First-principles data

1. O10Sn3Ti2 [Cmm2]: HSE06 volume per atom 11.3 Å^3/atom
2. Ge3MoRu3Si [R3]: r2SCAN volume per atom 14.2 Å^3/atom
3. titanium pyrophosphate [Pa-3]: r2SCAN volume per atom 13.5 Å^3/atom
4. W3Ni3B2 [P-62m]: r2SCAN volume per atom 11.2 Å^3/atom